When Bi2Si2O7 [C2/m, #12] is calculated with r²SCAN, the mass per unit volume is 6.38 g/cc, the formation energy with respect to competing phases is 53 meV atom⁻¹ and the cohesion energy is 5.31 eV per atom.

We ran GGA-PBE on KGdTe2 [R-3m, #166] and found that its mass per unit volume is 5.09 g/cc, its formation energy with respect to competing phases is -135 meV atom⁻¹ and its cohesion energy is 3.77 eV per atom.

We ran r²SCAN on CsAu3S2 [P-3m1] and found that its mass per unit volume is 7.26 g/cc, its formation energy with respect to competing phases is -35 meV atom⁻¹ and its cohesion energy is 3.38 eV per atom.

When Tl2ScTa3O10 [Cm, #8] is calculated with r²SCAN, the mass per unit volume is 7.77 g/cc and the cohesion energy is 6.57 eV per atom.

When EuPb3 [Pm-3m, #221] is calculated with r²SCAN, the mass per unit volume is 10.71 g/cc, the formation energy with respect to competing phases is -96 meV atom⁻¹, the cohesion energy is 3.15 eV per atom and the electronic DOS g(EF) is 0.27 per eV per atom.

We ran r²SCAN on ScTaAl4 [F-43m] and found that its mass per unit volume is 5.58 g/cc, its formation energy with respect to competing phases is 44 meV atom⁻¹, its cohesion energy is 4.79 eV per atom and its electronic DOS g(EF) is 0.10 per eV per atom.

When Na3MnSe4 [I-43m, #217] is calculated with r²SCAN, the mass per unit volume is 3.76 g/cc and the cohesion energy is 2.94 eV per atom.

We ran r²SCAN on K2PdBi2 [Cmmm, #65] and found that its mass per unit volume is 5.98 g/cc, its formation energy with respect to competing phases is 61 meV atom⁻¹, its cohesion energy is 2.49 eV per atom and its electronic DOS g(EF) is 0.55 per eV per atom.

We ran r²SCAN on CsAgHgSe2 [Cmme, #67] and found that its mass per unit volume is 6.70 g/cc, its formation energy with respect to competing phases is 30 meV atom⁻¹ and its cohesion energy is 2.45 eV per atom.

We ran r²SCAN on Mn2Se2S [C2/m, #12] and found that its mass per unit volume is 4.90 g/cc, its formation energy with respect to competing phases is 49 meV atom⁻¹, its cohesion energy is 3.70 eV per atom and its electronic DOS g(EF) is 0.29 per eV per atom.

We ran r2SCAN+rVV10 on BaBiF6 [R-3, #148] and found that its mass per unit volume is 6.30 g/cc, its formation energy with respect to competing phases is 87 meV atom⁻¹ and its cohesion energy is 4.28 eV per atom.

We ran r²SCAN on Ca2Pd9Zn8 [R-3m, #166] and found that its mass per unit volume is 8.21 g/cc, its cohesion energy is 3.33 eV per atom and its electronic DOS g(EF) is 0.26 per eV per atom.